{"formula": "ZnMn₂(PO₄)₂·H₂O(110)", "sg": "#14", "xc": "r2SCAN+U", "E_vac − E_VBM [eV]": 6.45}
{"formula": "Ag₂CuSbO₄", "sg": "#14", "xc": "r2SCAN+rVV10", "magnetization M [μB/atom]": 0.00}
{"formula": "Mg₂Co", "sg": "#225", "xc": "r²SCAN", "maximum local magnetic moment [μB]": 1.88, "volume magnetization μ0M [T]": 0.00, "magnitude of the spin polarisation of the Fermi-level density of states [%]": 0.00, "magnetic energy difference ΔE = E_other − EFM (lowest-energy other order) [meV per magnetic atom]": -15}
{"formula": "Na9Ni7Al12O36", "sg": "Amm2", "xc": "r²SCAN", "theoretical E_gap [eV]": 0.75}
{"formula": "Mn4Al3Si5", "sg": "C2", "xc": "r²SCAN", "shear modulus [GPa]": 106, "Young's modulus E [GPa]": 258}
{"formula": "Fe₂O(PO₄)", "sg": "#109", "xc": "r2SCAN+U", "maximal altermagnetic spin-splitting energy [eV]": 0.56, "average altermagnetic (AM) splitting of opposite-spin bands [eV]": 0.206, "E(lowest non-altermagnetic order) − E(lowest altermagnetic order) [meV per magnetic atom]": 25.7}
{"formula": "MgMn₂B₄", "sg": "#71", "xc": "r²SCAN", "magnetic energy difference ΔE = E_other − EFM (lowest-energy other order) [meV per magnetic atom]": -19}
{"formula": "VCr₂P₃", "sg": "#193", "xc": "r²SCAN", "cell volume per atom [Å3/atom]": 14.5}
{"formula": "Ti₄Mn₂Ge₅", "sg": "#72", "xc": "r²SCAN", "maximum local magnetic moment [μB]": 2.97, "volume magnetization μ0M [T]": 0.00, "magnitude of the spin polarisation of the Fermi-level density of states [%]": 0.00, "magnetic energy difference ΔE = E_other − EFM (lowest-energy other order) [meV per magnetic atom]": -60}
{"formula": "CuMg₂AlTe₄", "sg": "#82", "xc": "r²SCAN", "mass density [g/cm3]": 4.42, "energy relative to competing phases [meV/atom]": 19, "cohesive energy [eV per atom]": 3.22}
{"formula": "Cu₈Si", "sg": "#225", "case": "along: 1 0 0", "xc": "r²SCAN", "ideal tensile strength along ⟨100⟩ [GPa]": 21.1, "critical strain at the ideal tensile strength [%]": 24}
{"formula": "Cs2IF", "sg": "R-3m", "xc": "HSE", "theoretical E_gap [eV]": 4.61}